First-principles data

Li + Ta system (two neutral atoms in free space), lowest-energy electronic solution found, interaction potential in units of the bare nucleus–nucleus Coulomb energy by scalar-relativistic r2SCAN (remark: not checked against measurements) → screening function at an interatomic distance of 0.4 Å 0.0873, screening function at an interatomic distance of 0.45 Å 0.0704, screening function at an interatomic distance of 0.5 Å 0.0572, screening function at an interatomic distance of 0.6 Å 0.0387
structurally amorphous Ta30Al45N25, quenched from the melt, no thermal motion by LDA + Kubo-Greenwood on PBEsol geometries (remark: the same calculation in r2SCAN missed its lab check on glasses; a learned potential made the glass) → ρ(T → 0) 240 micro-ohm cm
tetragonal zirconium dioxide, substitutional H on the O site (HO) by DD-RSH-CAM → shortest H–O separation, defect charge +3 0.97 Å, displacement of H from the lattice site in charge state +3 2.00 Å, shortest H–Zr separation, defect charge +1 2.09 Å, displacement of H from the lattice site in charge state +1 0.15 Å, shortest H–Zr separation, defect charge -1 1.95 Å, displacement of H from the lattice site in charge state -1 1.19 Å
LaAlO3 in non-crystalline form, reaction La-O + H2O → La-OH + H-O of one molecule with one La-O bond, lowest value found among bonds of this type by rev-vdW-DF2 on r2SCAN+rVV10 geometries (remark: the same calculation in r2SCAN+rVV10 missed its lab check on reaction energies; a learned potential made the glass; the search is unsure in glasses with a metal; the attacked bond doesn't fully break) → reaction energy ΔE referenced to the isolated molecule and the bare glass, negative if favorable -1.50 eV
Cu vacancy on Al-terminated D513 Cu2Al3(0001), ideal bulk-truncated surface by r²SCAN (remark: not checked against measurements; its lowest form is Al vacancy plus Al on Cu's site; another, rearranged cut of this plane is lower; this ideal face wouldn't be stable in equilibrium) → E_f,eff (300 °C, stoichiometric bulk reference) 1.12 eV
gas-phase dissociative ionization e⁻ + Se(iPr)2 → Se(iPr) + iPr⁺ + 2 e⁻ by B2GP-PLYP-D3(BJ)//ωB97X-D3(BJ) (remark: not checked against measurements) → 0 K thermochemical threshold energy 9.83 eV
amorphous InGaZnO4 quenched at 270 K/ps, O atom (of a hydroxyl; neighbours Ga at 2.05 Å (which has 5 O), Ga at 2.10 Å (5 O), Zn at 2.18 Å (4 O); H at 0.966 Å; 0.97 Å from the defect) at interstitial H (charge -1; as a hydroxyl; nearest metals Ga at 2.5 Å, Ga at 2.6 Å, Zn at 2.6 Å, Ga at 2.8 Å and Zn at 2.9 Å) by LAK ΔSCF on r2SCAN geometries (remark: a learned potential made the glass; it may ionize in a larger cell; metals trap two of the electrons, and in HSE06 such forms are almost never as stable as charge +1; without the cell's charged background, about 0.2 eV higher per unit of positive charge) → ΔEB(O 1s) with respect to the pristine-film O average 1.98 eV
diffusion of the Al vacancy along the Σ5 (310)[001] symmetric tilt grain boundary in CsCl-type NiAl by r²SCAN (remark: not checked against measurements) → Em along [001] 1.16 eV, Em along [1-30] 2.80 eV, lowest-direction migration energy relative to bulk -0.83 eV, migration barrier in the easiest direction minus the bulk's, plus the segregation energy -1.65 eV
net reaction Mo(PF3)6(gas) + 18 CH3CH2OH(gas) → Mo(solid) + 18 CH3CHO(gas) + 6 PH3(gas) + 18 HF(gas) by r2SCAN+rVV10//rev-vdW-DF2 (remark: this method missed its lab check, putting depositions too far uphill) → reaction energy without zero-point or thermal corrections 31.26 eV, ΔG_rxn (200 °C, each gas at 1 bar) 10.52 eV, ΔG_rxn (300 °C, each gas at 1 bar) 6.96 eV, ΔG_rxn (400 °C, each gas at 1 bar) 3.39 eV
polar orthorhombic (Pca21) HfO2 with Nd on 18.8% of the cation sites and compensating vacancies on 4.69% of the O sites, zero stress, one Hf26Nd6O61 special quasirandom structure (SQS) by HSE (remark: the polar phase is strongly distorted) → mean strain-clamped static permittivity, electronic plus ionic 23.2, clamped static relative permittivity along a (long axis) 21.4, low-frequency dielectric constant along [010], clamped cell 23.8, static k value along the polar c axis at fixed strain 24.4
the aqueous cleavage of the Si-N bond of Si(OH)3-NHSiH3 (a cluster model of silicon nitride) by H2PO4⁻, 3 further explicit waters, etchant at 1 mol/L, associative path by PBE0-D3(BJ)/SMD//B3LYP-D4 (remark: this method missed its lab check; ωB97M-V's Si-N barriers are far below those from measured etch rates) → overall free-energy barrier ΔG‡ (25 °C, largest climb from the reactants or any earlier minimum) 60.3 kJ mol⁻¹, log10(k_Eyring/s⁻¹) per bond at 25 °C with 1 mol/L etchant 2.2
V2AlC (P63/mmc), Al migration by the vacancy mechanism, self-diffusion by PBEsol on r2SCAN geometries (remark: the same calculation in r2SCAN missed its lab check; diffusion in real samples may be far faster) → Ea for diffusion, equilibrium cv, vs. bulk Al 3.72 eV
SiCl2I2 adsorbed on δ-Ni2Si(100) (b < a < c setting) with Ni termination by RPBE//rev-vdW-DF2 (remark: the same calculation in rev-vdW-DF2 missed its lab check; some starts fell apart, so it may be short-lived) → energy of adsorption (negative = exothermic) -0.51 eV, formation energy ΔEf with respect to gaseous HCl, SiH4, HI and H2 -3.01 eV
aqueous conversion of [Sn(CH3N5)(OH)(H2O)2]⁺ (distorted seesaw, singlet, ligand bound by 1 ring N, protonated at ring N) to [Sn(CH2N5)(H2O)4]⁺ (square pyramidal, singlet, ligand bound by 1 ring N), balanced by liquid water; ligand, in any protonation state: 5-aminotetrazolate by LC-ωPBE-D3(BJ)/SMD//B3LYP-D4 with no outer waters (remark: not checked against measurements) → ΔG° at 25 °C 43.4 kJ mol⁻¹
vapor-phase conversion of HfF4 and Al(C2H5)3 into Hf(C2H5)F3 and Al(C2H5)2F by exchange of ligands by r2SCAN-D4//ωB97X-D3(BJ) (remark: not checked against measurements) → enthalpy of reaction at 298 K 13.1 kJ mol⁻¹
scission of C2H4* into CH2CH* and H* on γ-TiAl(110) terminated by Al by harmonic transition-state theory on optB88-vdW//rev-vdW-DF2 (remark: the same calculation in rev-vdW-DF2 missed its lab check on barriers) → log10 k_fwd (s⁻¹) at 200 °C 10.3, log10 k_fwd (s⁻¹) at 300 °C 10.8, log10 k_fwd (s⁻¹) at 400 °C 11.1, log10 of the site-normalized backward rate constant in s⁻¹ at unit coverages, 300 °C 3.3, common logarithm of the reaction probability per molecule striking the surface from the gas at 300 °C -4.3
strontium copper phosphide Sr2Cu6P5 (No. 139), relaxed using the r2SCAN functional by HSE → specific Sharvin conductance, (001) plane 0.173 ×10¹⁵ S/m², specific Sharvin conductance, (100) plane 0.235 ×10¹⁵ S/m², specific Sharvin conductance, (110) plane 0.226 ×10¹⁵ S/m², specific Sharvin conductance, (101) plane 0.236 ×10¹⁵ S/m², specific Sharvin conductance, (111) plane 0.226 ×10¹⁵ S/m²
tetragonal rutile tin dioxide, substitutional Ti on the Sn site (TiSn), neutral defects, 1 × 10²⁰ cm⁻³, directionally averaged by PBEsol (partly with r2SCAN force constants) + T-matrix and Boltzmann transport (remark: the same calculation in r2SCAN missed its lab check) → lattice thermal conductivity κL at 200 K 54.5 W/(m K), lattice thermal conductivity κL at 400 K 24.9 W/(m K), lattice thermal conductivity κL at 600 K 16.0 W/(m K)
a-HfO2 (6.7 OH/nm²), Cl atom (in ClMoO2; bonded to Mo; accepting an H bond from O) of the adsorbed product of the step O-H* + MoO2Cl2 → O-MoO2Cl* + HCl, surface coverage 0.84 nm⁻² by PBEsol ΔSCF on r2SCAN+rVV10 geometries (remark: not checked against measurements; one small patch, and a learned potential made the glass; the product may have lower forms) → Cl 2p3/2 CLS vs. Mo-bonded Cl in gas-phase MoO2Cl2 -3.32 eV
β-silicon nitride (No. 176), substitutional Hf on the Si site neighboring substitutional P on the Si site (HfSi–PSi), charge -3, C1 symmetry, atom: the defect's P, with 2 N as neighbours by r²SCAN (remark: further local modes may be missing) → Einstein frequency along the stiffest axis (all other atoms fixed) 413 cm-1, Einstein wavenumber along the intermediate principal axis (all other atoms fixed) 360 cm-1, Einstein wavenumber along the softest principal axis (all other atoms fixed) 279 cm-1
pristine copper (111) substrate, Al atom (bonded to 3 Br, and to 3 Cu of the surface) of intact adsorbed AlBr3, surface coverage 1.14 nm⁻² by PBEsol ΔSCF on r2SCAN+rVV10 geometries (remark: its lab check passed, but had no case like this; its calibration, in a metal, may not carry over) → Al 2p3/2 core-level binding energy (CLBE, Fermi-level reference, aligned to one measured peak) 73.85 eV
CHNH2* → CNH2* + H* on the Si-terminated tetragonal WSi2(112) surface by harmonic transition-state theory on r2SCAN+rVV10//rev-vdW-DF2 (remark: the same calculation in rev-vdW-DF2 missed its lab check on barriers; the surface itself rearranges) → log10 k_fwd (s⁻¹) at 200 °C 3.3, log10 k_fwd (s⁻¹) at 300 °C 5.1, log10 k_fwd (s⁻¹) at 400 °C 6.3
O-modified H:Si0.5Ge0.5(100)-(2×1) (3.3 O adsorbed per nm², initially one H per dimer atom), reaction 1/2 O2(g) → O(surface), A = 1.23 nm² per surface cell by rev-vdW-DF2//r2SCAN+rVV10 (remark: r2SCAN+rVV10 missed its lab check on metals; a rebuilt layer, which a real surface needn't reach; one random arrangement of the alloy) → mean energy change of the reaction on going from zero to this coverage -3.66 eV, mean reaction energy between 1.6 nm⁻² and this coverage -3.82 eV
α-aluminum oxide, substitutional Au on the Al site (AuAl), 1×10²⁰ cm⁻³ of defects in the +2 charge state, neglecting phonon-carrier scattering by HSE06 (partly with r2SCAN force constants) + T-matrix and Boltzmann transport (remark: the same calculation in r2SCAN missed its lab check on dopants that give free carriers; the defect's scattering is probably a little low; may not be converged in the phonon mesh) → in-plane (⊥ c) lattice thermal conductivity at 300 K 23.5 W/(m K), lattice thermal conductivity along the c axis at 300 K 24.5 W/(m K)